First-principles data

the ML WSe₂/ML In₂S₃ vdW heterostructure (In₂S₃ in the polar α-In₂Se₃ phase) ((2×2)/(√3×√3)R30° supercell, polar layer strained to match, polarization pointing toward WSe₂ on its tetrahedral side) was studied in rev-vdW-DF2 (remark: not checked against measurements), where its interlayer cohesive energy equals 15.34 meV Å⁻² and its perpendicular distance between facing atomic planes of neighbouring layers equals 3.380 Å.
Within transition-state theory on optB88-vdW//r²SCAN+rVV10, methoxytrimethylsilane adsorbed on bare W(110) surface (lateral cell area: 1.13 nm²) (remark: not checked against measurements) is found to have an Arrhenius activation energy for molecular desorption (250 °C) of 0.82 eV, a log10 of the molecular desorption rate constant in s⁻¹ at 150 °C of 8.4, a log10 of the molecular desorption rate constant in s⁻¹ at 250 °C of 10.3, a log10 of the molecular desorption rate constant in s⁻¹ at 350 °C of 11.6 and a log10 of the molecular desorption rate constant in s⁻¹ at 450 °C of 12.5.
Within r²SCAN+rVV10, the reaction Si-O + NH3 → Si-NH2 + H-O of one molecule with one Si-O bond in amorphous phase of MgSiO₃ (at one 1.65 Å bond of the attacked SiO4 unit, selected for low transition-state energy, the leaving O bound to 1 Si and 2 Mg at 93° and 113° from the bond) (remark: barely checked against measurements; a learned potential made the glass; other bonds change too; probably about 0.2 eV too low, to judge by coupled cluster on molecules; the search is unsure in glasses with a metal; the highest of 2 saddles) is found to have a TS energy (relative to the isolated molecule and bare glass) of 0.93 eV.
a free pair of neutral oxygen and selenium atoms (lowest electronic state found, relative to the separated-atom limit) was studied in scalar-relativistic CCSD(T) (remark: not checked against measurements), where its interatomic potential at 0.15 Å equals 9131.4 eV, its interatomic potential at 0.2 Å equals 5239.9 eV, its interatomic potential at 0.25 Å equals 3358.9 eV, its interatomic potential at 0.3 Å equals 2249.0 eV, its interatomic potential at 0.35 Å equals 1526.5 eV and its interatomic potential at 0.4 Å equals 1065.0 eV.
Within r²SCAN+rVV10, Hf(NMe2)4 adsorbed on hydroxylated wurtzite ZnO(0001), with 5.6 bridging OH per nm² (intact molecule, surface coverage 0.92 nm^-2) (remark: the slab has an unscreened polarization field; a bond of the surface opens) is found to have an E_def(surface) of 2.12 eV, an adsorbate distortion energy of 2.20 eV, an adsorbate-surface interaction energy relative to the deformed fragments of -7.66 eV and a nonlocal dispersion contribution to the adsorption energy of -1.06 eV.
Within LAK on r²SCAN geometries, a Ga atom (neighbours O at 1.84, 1.84 and 1.84 Å; H at 1.64 Å; nearest metal Zn at 2.97 Å; 1.64 Å from the defect) at an O vacancy holding two H (charge 0; as two H on metals; the missing O was bonded to 2 In, 1 Ga and 1 Zn; nearest metals In at 1.6 Å, Ga at 1.8 Å, Zn at 2.7 Å, In at 3.3 Å and Ga at 3.8 Å) in a-InGaZnO (In:Ga:Zn = 1:3:2) (remark: such values missed their lab check; a learned potential made the glass; the structure isn't a minimum in HSE06; includes a lasting rearrangement of the glass) is found to have a NQCC C_Q for Ga-71 of 12.5 MHz and an EFG asymmetry parameter η of 0.31.
Cu incorporated on the Si sublattice in 4H-carborundum (4H host, h site of the Si sublattice, -2 charge state, spin-1/2, near-Cs symmetry) was studied in HSE, where its spin population summed over all C atoms equals 0.48 electrons, its spin population summed over all Cu atoms equals 0.47 electrons and its spin population summed over all Si atoms equals 0.05 electrons.
Within r²SCAN with semicore states, an O atom (bonded to 3 Ga at 1.84 to 1.88 Å) in Ga₂O₃ (amorphous) (sample 1, generated by quenching, no defect introduced) (remark: such values missed their lab check; a learned potential made the glass) is found to have a ¹⁷O C_Q of 6.26 MHz.
Within r²SCAN + Boltzmann transport with a constant mean free path, C15 LaRh2 (Fd-3m) (r2SCAN structure) (remark: this method missed its lab check) is found to have an effective carrier density derived from the magnitude of the averaged Hall coefficient at 295 K of 2.63 ×10²² cm⁻³ and a 295 K Hall mobility per nm of MFP of 1.33 cm²/(V s).
Within r²SCAN+rVV10//rev-vdW-DF2, the surface reaction CH₂C(C)CH_ads → CH₂CC_ads + CH_ads over Ru(0001) (remark: the same calculation in rev-vdW-DF2 missed its lab check) is found to have an activation energy from the adsorbed reactant of 0.85 eV.
Within r²SCAN+rVV10, monoclinic (P21/c) ZrO2 with Gd on 12.5% of the cation sites and compensating vacancies on 3.12% of the O sites (stress-free, one quasi-random Zr28Gd4O62 cell) is found to have an ECN of Gd of 6.7, an average bond length of Gd of 2.313 Å, an ECN of Zr of 6.5, an average bond length of Zr of 2.137 Å, an ECN of O of 3.4 and an average bond length of O of 2.150 Å.
Within HSE06-D3(BJ)//r²SCAN+rVV10, the reaction H* + H* → H2(g) (recombinative desorption) at an adatom and the nearest rest atom (N-H and Al-H) on H-covered AlN(0001)-2×2 with N adatoms (periodic cell with a 1.00 nm² cross section) (remark: r2SCAN+rVV10 missed its lab check on barriers) is found to have a reaction barrier of 3.02 eV and a backward activation energy from the adsorbed product complex of 0.21 eV.
An O atom (of a hydroxyl; neighbours Ga at 1.88 Å (which has 4 O), Zn at 1.93 Å (4 O); H at 1.005 Å; 1.0 Å from the defect) at interstitial H (charge +1; as a hydroxyl; nearest metals Ga at 2.5 Å, Zn at 2.5 Å, Zn at 2.9 Å, In at 3.1 Å and In at 3.4 Å) in InGaZnO₄ in a low-density amorphous state at 5.24 g/cm³ (broadening = 1 eV, energy calibrated to expt. ZnO peak) was studied in LAK with a full core hole on r²SCAN geometries (remark: not checked against measurements; a learned potential made the glass), where its O K-edge absorption cross section at the 1st of 2 peaks equals 1.19 Mb and its O K-edge XAS peak cross-section (peak 2 of 2) equals 1.20 Mb.
Within ωB97M-V//r²SCAN+rVV10, the etch step (*NH)(*O)2SiF + HF(g) + H2O(g) → (*O)2SiF2···*NH2 + H2O(g) (HF adding across the Si-N back bond, with H2O as the proton's relay; NH in place of one of the site's O neighbours) on α-cristobalite SiO₂(101) with a single-silanol density of 4.9 × 10^14 cm⁻² (lateral cell area of 1.63 nm²) (remark: r2SCAN+rVV10 missed its lab check on barriers) is found to have a ΔE‡ relative to the adsorbed state of 0.95 eV, a transition state energy with respect to the separated reactants of -0.15 eV and a backward barrier from the adsorbed product state of 0.81 eV.
Within r²SCAN on rescaled PBEsol geometries, an unsupported 0.9-nm-thick nanosheet with (111) faces, made of platinum (No. 225) (thickness of 4 atomic planes) is found to have a Fermi-level DOS per atom of 2.29 states/(eV atom).
Within RPBE//rev-vdW-DF2, MoO2F2 adsorbed on Mo(110) precovered with 23.2 B per nm² (1.12 nm² cell) (remark: the same calculation in rev-vdW-DF2 missed its lab check on clean surfaces) is found to have a chemisorption or physisorption energy (negative if bound) of 0.21 eV.
Co at the Σ13 (510)[001] symmetric tilt grain boundary in fcc Cu (substituting for Cu, 1.02 solute atoms per nm²) was studied in LDA + Landauer transport (remark: the same calculation in r2SCAN missed its lab check on pure metals' clean boundaries; the functionals differ widely on the added resistance; what a magnetic solute adds depends strongly on the functional; may not be converged), where its spin-up RA product equals 0.235 fΩ m² and its AR_↓ equals 0.596 fΩ m².
a slab model of the orthorhombic Pca21 HfO₂ (101) surface (free-standing, 12 cation layers) (P ∥ c, F⁻(ads) on the P+ face and substitutional F_O on the P− face, 1 of each per 36 Å² cell) was studied in r²SCAN+rVV10 (remark: not checked against measurements), where its Δd_1,2/d_bulk (cation layers counted from the positive-polarization face) equals -8.7 %, its Δd_2,3/d_bulk (cation layers counted from the positive-polarization face) equals 0.7 %, its Δd_3,4/d_bulk (cation layers counted from the positive-polarization face) equals 0.4 %, its Δd_4,5/d_bulk (cation layers counted from the positive-polarization face) equals -0.2 %, its Δd_5,6/d_bulk (cation layers counted from the positive-polarization face) equals -0.4 % and its Δd_6,7/d_bulk (cation layers counted from the positive-polarization face) equals 0.1 %.
Within rev-vdW-DF2 on r²SCAN+rVV10 geometries, one He atom in amorphous SiOCN with 11% H (modelled as Si40O40N18C10H14) (remark: not checked against measurements; the glass is a bond-switching model) is found to have a median percolation barrier for permeation through 5 glass cells, each measured from the free gas of 0.26 eV and a median migration energy Em of 5 model cells (deepest site to the peak of the lowest-barrier path across the glass) of 0.32 eV.
Within r²SCAN+rVV10, interstitial hydrogen near the interface between amorphous HfO₂ and monolayer WSe₂ (0.4 Å into the monolayer WSe2 from interface 1, bonded to 1 O at charge +1, bonded to 1 Hf at charge -1) (remark: one site in one model; one charge is only metastable; its depth differs with its charge; the same calculation in HSE06 missed its lab check) is found to have an ε(+1/0) − E_VBM (monolayer WSe₂) of 2.24 eV and an ε(0/-1) − E_VBM (monolayer WSe₂) of -0.32 eV.
the reaction TaI* + H* → Ta* + HI* on Al-terminated Al3Ta(110) was studied in harmonic transition-state theory on optB88-vdW//rev-vdW-DF2 (remark: the same calculation in rev-vdW-DF2 missed its lab check on barriers; a lower minimum lies just before the saddle), where its log10(kf/s⁻¹) at 200 °C, per site at unit coverages equals -8.6, its log10(kf/s⁻¹) at 300 °C, per site at unit coverages equals -4.7 and its log10(kf/s⁻¹) at 400 °C, per site at unit coverages equals -1.9.
Within r²SCAN-D4//PBE0-D3(BJ), the gas-phase reaction MgCp(SH) → MgCp + SH (remark: not checked against measurements) is found to have a BDE_298 of 346.0 kJ mol⁻¹.
Within r²SCAN+rVV10//rev-vdW-DF2, the reaction AlCl3* → AlCl2* + Cl* on Rh(211) (remark: the same calculation in rev-vdW-DF2 missed its lab check; it probably has a faster way to split; the slab's lower magnetic state isn't used) is found to have an activation energy from the adsorbed reactant of 0.02 eV and an ETS − E(gas-phase reactant) of -3.52 eV.
Within HSE, Sn incorporated on the P sublattice in zinc-blende boron monophosphide (remark: not checked against measurements) is found to have a ZPL energy for electron capture by the 0 charge state of 1.50 eV.